Simulation summary

Mo3 S8 V1 [P-6m2, no. 187], -4.5% biaxial strain in the (0001) plane, other dimensions held by PBE+D3(BJ) -> magnetic moment 0.02 μ_B/atom
ordered Cd0.5Hg0.5S [R3m, no. 160], +0.5% uniaxial strain along [11-20] by DFT-PBE -> strain energy 0.097 meV per atom, uniaxial stress (tension positive) 0.235 GPa
Co1 F6 K2 Pd1 [P4/mmm, no. 123], on the lattice of K2CoNiF6 by DFT-PBEsol (remark: doubtful: a missing or small moment may come from starting with too little spin, or none) -> D(E) averaged from about 0.2 eV below to about 0.2 eV above EF 0.574 states/eV per atom, degree of spin polarisation around EF -74.56 %
SbScSe2Te [R3m] by SevenNet-l3i5+D3(BJ) (machine-learned potential) (remark: without LO-TO splitting) -> highest-frequency Γ mode without LO–TO splitting 238 cm⁻¹
Cu1 O2 Sn1 [Imma, no. 74], +2% biaxial strain in the (100) plane by DFT-PBEsol -> D(E) averaged from about 0.2 eV below to about 0.2 eV above EF 0.456 states/eV per atom, degree of spin polarisation around EF 8.62 %, maximum local spin moment 0.201 μB, strain energy 3.622 meV per atom, half-trace of the in-plane stress tensor (compression negative) 1.954 GPa
Nb2TiVSe8 [C2/m], +1.5% biaxial strain in the (001) plane, other dimensions held by DFT (r2SCAN) -> magnetic moment 0.22 μ_B/atom
Ba2 O6 Sn1 Ti1 [Fm-3m, no. 225], -1.2% biaxial strain in the (001) plane by rigid-ion Morse (force field) -> lowest ω_opt(Γ) (< 0 if imaginary) 125.7 cm⁻¹
Ba1 Ca1 Mg4 P4 [P2/m, no. 10], +1% biaxial strain in the (100) plane by HSE06@PBE -> calculated lowest direct bandgap 2.009 eV